| Formula | Symmetry | Theory | m_e* [m₀] |
|---|---|---|---|
| LiAlS2 | I-42d | r2SCAN | 0.42 |